Calculated properties

With r2SCAN, we obtain for La₃MgGa₂ in P4/mmm, tetragonal an average Bader volume of La of 26.9 Å3, an average Bader volume of Mg of 28.8 Å3 and an average Bader volume of Ga of 30.4 Å3.
Calculations on Y₃MgIr₈ in R3m, rhombohedral with r2SCAN yield an average Bader volume of Y of 13.9 Å3, an average Bader volume of Mg of 6.0 Å3 and an average Bader volume of Ir of 20.3 Å3.
With r2SCAN+rVV10, we obtain for K₂MgInCl₆ in R-3m, rhombohedral an average Bader volume of K of 23.3 Å3, an average Bader volume of Mg of 5.5 Å3, an average Bader volume of In of 22.3 Å3 and an average Bader volume of Cl of 33.3 Å3.
With r2SCAN, we obtain for La₂ScGaO₆ in P2₁/c, monoclinic an average Bader volume of La of 17.7 Å3, an average Bader volume of Sc of 7.9 Å3, an average Bader volume of Ga of 6.9 Å3 and an average Bader volume of O of 12.6 Å3.